DFT results

We ran MS1 on SrZn2O3 [Immm] (-1.5% biaxial strain in the (001) plane) and found that its volume per atom is 12.4 Å³/atom. When NaGaGeO4 [I-4] is calculated with MACE-MPA-0 (machine-learned potential), the minimum optical phonon frequency ω<sub>min</sub> at the Γ point (imaginary modes negative) is 118.0 cm-1. We ran MGGAC on Cd<sub>2</sub>HgSTe<sub>2</sub> [I-4m2] and found that its average electron effective mass is 0.12 m0. When AgBa<sub>2</sub>Cu [R3m] is calculated with AM05, the minimum optical phonon frequency ω<sub>min</sub> at the Γ point (imaginary modes negative) is 48.99 cm-1.